First-principles data

We ran DD-PBE0 on HSE06 geometries on zinc substituting for yttrium in C-type yttrium(III) oxide (charge +2, spin 3/2, on the Y site with 6 O at a mean 2.28 Å, about C3 symmetry, nucleus: Y with 6 O at 2.22 to 2.33 Å, 2.3 Å from the atom with the most spin, mean of 3 alike) (remark: a lower, rearranged state exists; the ground state is unsure; the isotropic part lacks core polarization) and found that its A$_{iso}$(⁸⁹Y) is 2.14 MHz and its anisotropic ⁸⁹Y hyperfine parameter b (A∥ = a + 2b) is -0.21 MHz.